First-principles data

* SrGa4 [#139]: PBEsol DOS within ~0.2 eV of E_F 0.215 states/eV per atom, direction-averaged Drude plasma frequency 4.714 eV, ab-plane unscreened plasma frequency 5.372 eV, Drude plasma frequency for light polarized along c 2.990 eV, orientation-averaged ρλ product 22.30 10⁻¹⁶ Ω m², ρ_0λ within the basal plane 17.79 10⁻¹⁶ Ω m²
* CaPt5 [P6/mmm]: PW91 DOS within ~0.2 eV of E_F 0.637 states/eV per atom